First-principles data

* MgZnGa2Al2O8 [Imm2], -1% biaxial strain in the (001) plane: PBE0 calculated VBM–CBM gap 6.18 eV
* 1T-NbS₂, at a pressure of 1 GPa: r2SCAN+rVV10+SOC calculated VBM–CBM gap 0.00 eV [measured: NbS2 (2H, P63/mmc) at ambient pressure: band gap 0 eV (a metal, no gap)]
* Fe₄Sb₄Se₃S [P1, triclinic], at a pressure of 5 GPa: DFT (LDA) (remark: doubtful: the k-points may have missed a band edge, or a crossing of bands) calculated VBM–CBM gap 0.56 eV
* ordered Sn₀.₅Si₀.₅O₂ [Cmmm, orthorhombic]: B1WC calculated VBM–CBM gap 3.96 eV
* Sc₄BAs₂ [I4/mmm, tetragonal]: DFT-HSE06 calculated VBM–CBM gap 0.00 eV
* Ni₉In₂GaN₃ [P3̄m1, trigonal]: PBEsol+DMFT calculated VBM–CBM gap 0.00 eV
* KAlTe₂ [I4/mcm, tetragonal]: AM05 calculated VBM–CBM gap 1.80 eV
* PbGe₁₄Si [P3m1, trigonal], at a pressure of 3 GPa: DFT-HSE06 calculated VBM–CBM gap 0.00 eV
* C₈H₈OS₂ [P1̄, triclinic]: DFT (LDA) (remark: doubtful: the cell may not be fully relaxed) calculated VBM–CBM gap 2.00 eV
* Ba₂BiBr [R3̄m, rhombohedral], (0001) in-plane biaxial strain of -2%: DD-RSH-CAM calculated VBM–CBM gap 1.48 eV
* YHCl₂ [P6₃/mmc, hexagonal], +1% uniaxial deformation along [11̄00]: rVV10 calculated VBM–CBM gap 3.98 eV
* Se₇O₆F₃₀ [R3̄, rhombohedral]: rVV10 calculated VBM–CBM gap 1.52 eV